Simulation summary

[r2SCAN] alpha-Ga2O3 [R-3c], -2.4% biaxial strain in the (0001) plane: energy relative to the unstrained cell = 17.53 meV/atom, mean in-plane stress, positive in tension = -12.61 GPa
[PET-OMat-S (machine-learned potential)] ordered Ge0.75Si0.25O2 [P2], +1% (001) biaxial strain, out-of-plane dimension fixed: energy relative to the unstrained cell = 2.899 meV/atom, mean in-plane stress, positive in tension = 4.954 GPa
[PET-MAD-S 1.6 (machine-learned potential)] C2MoSiW2 [Amm2], shear strain of +6.75% between the [001] and [010] directions: energy relative to the unstrained cell = 7.044 meV/atom, shear stress = 3.425 GPa
[rigid-ion Morse (force field)] SnSiO4 [P21], +1.2% uniaxial strain along [100] (remark: doubtful: it relaxed to a cell whose proportions differ from the given one's by over 8%): energy relative to the unstrained cell = 0.271 meV/atom, uniaxial stress, positive in tension = 0.454 GPa